DFT results

Q: What does r2SCAN+rVV10 give for orthorhombic SeSi₅ (space group No. 63)?
A: The crystal density is 2.84 g/cm^3, the energy relative to the most stable decomposition products is 37 meV/atom and the atomization energy per atom is 4.55 eV per atom.

Task: estimate the DFT (r2SCAN) result for the (21-31) face of hexagonal B₂Ir₃SiZr₃ (space group No. 189).
Answer: specific surface energy 2.39 J m⁻²

Task: estimate the DFT (r2SCAN) result for orthorhombic ZrNb₂C₃ (zirconium niobium carbide) (space group No. 71).
Answer: calculated bandgap energy 0.00 eV

Task: estimate the r2SCAN, with faces that PET-OMat relaxed and DFT didn't result for cubic intermetallic U₃Ni₃Bi₄ (space group No. 220) (face: (1 0 0)).
Answer: E_f of a 5 nm particle (ML-relaxed slabs, no DFT relaxation) -0.198 eV per atom

Task: estimate the r2SCAN+rVV10 result for cubic In₇Cl₉ (indium chloride) (space group No. 205).
Answer: ΔHf -1.14 eV per atom

Q: What does DFT (r2SCAN) give for triclinic O₄₃W₁₄ (space group No. 2)?
A: The ΔHf is -2.24 eV per atom.

Q: What does DFT (r2SCAN) give for tetragonal intermetallic CaCo₂Pt₁₀Sn₃ (space group No. 123)?
A: The crystal density is 15.96 g/cm^3, the energy relative to the most stable decomposition products is 75 meV/atom, the atomization energy per atom is 5.30 eV per atom and the total DOS at the Fermi energy is 0.30 per eV per atom.

Q: What does r2SCAN+rVV10 give for orthorhombic In₄Se₅ (indium selenide) (space group No. 63)?
A: The atomic volume is 29.2 A^3/atom.